{"compound": "microcline (AlKO₈Si₃)", "method": "r²SCAN", "calculated band gap [eV]": 5.73}
{"compound": "BaMo₆Se₈", "space_group": "R3̄", "method": "HSE", "calculated band gap [eV]": 0.00, "expt.": "band gap 0 eV (Chevrel, a metal, no gap)"}
{"compound": "(CH3NH3)2AgInBr6", "space_group": "P-3", "method": "HSE", "calculated band gap [eV]": 3.42}
{"compound": "Sr2SnSe4", "space_group": "P21/c", "method": "HSE", "calculated band gap [eV]": 1.95}
{"compound": "NiPRh", "space_group": "P6̄2m", "method": "HSE", "calculated band gap [eV]": 0.00}
{"compound": "AsLa₂Sb", "space_group": "R3̄m", "method": "r2SCAN+rVV10", "calculated band gap [eV]": 0.00}
{"compound": "H₂I₅Mn", "space_group": "P1", "method": "HSE", "calculated band gap [eV]": 0.71}
{"compound": "CaMg2WN4", "space_group": "Pmn21", "method": "HSE", "calculated band gap [eV]": 4.39}